LuOI in P4/nmm / rVV10 / elastic stiffness constant C33: 39.05 GPa / elastic stiffness constant C44: 11.44 GPa / Voigt-Reuss-Hill Poisson ratio ν_VRH: 0.251
BaRh3Ni2 in P6/mmm / GGA-PBEsol / elastic stiffness constant C33: 265.3 GPa / elastic stiffness constant C44: 74.35 GPa / Voigt-Reuss-Hill Poisson ratio ν_VRH: 0.316 / polycrystalline longitudinal sound velocity: 4.993 km s⁻¹ / transverse acoustic velocity vT in polycrystalline form: 2.592 km s⁻¹ / Debye characteristic temperature from elastic data: 340.4 K
LiNbSe3 in R-3 / GGA-PBEsol / elastic stiffness constant C33: 50.14 GPa / elastic stiffness constant C44: 20.21 GPa / Voigt-Reuss-Hill Poisson ratio ν_VRH: 0.241 / polycrystalline longitudinal sound velocity: 3.360 km s⁻¹ / transverse acoustic velocity vT in polycrystalline form: 1.962 km s⁻¹ / Debye characteristic temperature from elastic data: 233.3 K
Ti3Ru5 in P4/mmm / GGA-PBEsol / elastic stiffness constant C33: 397.1 GPa / elastic stiffness constant C44: 102.9 GPa / Voigt-Reuss-Hill Poisson ratio ν_VRH: 0.309 / polycrystalline longitudinal sound velocity: 6.395 km s⁻¹ / transverse acoustic velocity vT in polycrystalline form: 3.363 km s⁻¹ / Debye characteristic temperature from elastic data: 463.9 K
CS2 in P42/mnm / r2SCAN+D3(BJ) / elastic stiffness constant C33: 8.52 GPa / elastic stiffness constant C44: 3.48 GPa / Voigt-Reuss-Hill Poisson ratio ν_VRH: 0.330
La2Cu2Se5 in P42/m / GGA-PBEsol / elastic stiffness constant C33: 112.5 GPa / elastic stiffness constant C44: 10.28 GPa / Voigt-Reuss-Hill Poisson ratio ν_VRH: 0.387 / polycrystalline longitudinal sound velocity: 3.712 km s⁻¹ / transverse acoustic velocity vT in polycrystalline form: 1.593 km s⁻¹ / Debye characteristic temperature from elastic data: 185.0 K
NaMg2AlSe4 in I-42m / r²SCAN / elastic stiffness constant C33: 41.18 GPa / elastic stiffness constant C44: 24.28 GPa / Voigt-Reuss-Hill Poisson ratio ν_VRH: 0.353 / polycrystalline longitudinal sound velocity: 4.346 km s⁻¹ / transverse acoustic velocity vT in polycrystalline form: 2.073 km s⁻¹ / Debye characteristic temperature from elastic data: 233.2 K
TaW7 in I4/mmm / r²SCAN / elastic stiffness constant C33: 521.5 GPa / elastic stiffness constant C44: 137.3 GPa / Voigt-Reuss-Hill Poisson ratio ν_VRH: 0.294 / polycrystalline longitudinal sound velocity: 5.141 km s⁻¹ / transverse acoustic velocity vT in polycrystalline form: 2.779 km s⁻¹ / Debye characteristic temperature from elastic data: 365.6 K
HgB2C8N8 in P-3m1 / rev-vdW-DF2 / elastic stiffness constant C33: 28.39 GPa / elastic stiffness constant C44: 4.97 GPa / Voigt-Reuss-Hill Poisson ratio ν_VRH: 0.355
TlLuTe2 in P63/mmc / GGA-PBEsol / elastic stiffness constant C33: 68.46 GPa / elastic stiffness constant C44: 25.85 GPa / Voigt-Reuss-Hill Poisson ratio ν_VRH: 0.257 / polycrystalline longitudinal sound velocity: 2.807 km s⁻¹ / transverse acoustic velocity vT in polycrystalline form: 1.605 km s⁻¹ / Debye characteristic temperature from elastic data: 167.3 K
ZrTaC2 in P-3m1 / HSE / elastic stiffness constant C33: 555.3 GPa / elastic stiffness constant C44: 237.8 GPa / Voigt-Reuss-Hill Poisson ratio ν_VRH: 0.200 / polycrystalline longitudinal sound velocity: 7.501 km s⁻¹ / transverse acoustic velocity vT in polycrystalline form: 4.593 km s⁻¹ / Debye characteristic temperature from elastic data: 661.6 K
Sc4AuAg2Al in R-3m, fixed Sc4AuAg2In cell / r²SCAN / elastic stiffness constant C33: 154.2 GPa / elastic stiffness constant C44: 31.18 GPa / Voigt-Reuss-Hill Poisson ratio ν_VRH: 0.317 / polycrystalline longitudinal sound velocity: 4.457 km s⁻¹ / transverse acoustic velocity vT in polycrystalline form: 2.307 km s⁻¹ / Debye characteristic temperature from elastic data: 281.5 K